Computed values

ZrSn (space group F-43m) by r²SCAN+rVV10 -> total magnetic moment per atom 0.0 μ_B/atom
ScOF (space group P21/m) by r2SCAN meta-GGA -> total magnetic moment per atom 0.0 μ_B/atom
nickel palladium oxide Ni2PdO6 (space group P-31m) by r²SCAN+rVV10 -> total magnetic moment per atom 0.0 μ_B/atom
tungsten boride W2B7 (space group P-3m1) by r2SCAN meta-GGA -> total magnetic moment per atom 0.0 μ_B/atom
zirconium tin nitride ZrSnN2 (space group R-3m) by r2SCAN meta-GGA -> total magnetic moment per atom 0.0 μ_B/atom
skutterudite Ge3Ir2Se3 by r²SCAN+rVV10 -> total magnetic moment per atom 0.0 μ_B/atom
Si2N2ICl (space group Pc) by r²SCAN+rVV10 -> total magnetic moment per atom 0.0 μ_B/atom
cesium cadmium bromide Cs2CdBr4 (space group P21/m) by r²SCAN+rVV10 -> total magnetic moment per atom 0.0 μ_B/atom
Hf4ZnP (space group I422) by r2SCAN meta-GGA -> total magnetic moment per atom 0.0 μ_B/atom
CsTaB2O6 (space group Cm) by PBE0 -> total magnetic moment per atom 0.0 μ_B/atom
Zr4PdAl (space group I422) by DFT (PBE) -> total magnetic moment per atom 0.0 μ_B/atom
BaRhH8 (space group Fm-3m) by r2SCAN meta-GGA -> total magnetic moment per atom 0.0 μ_B/atom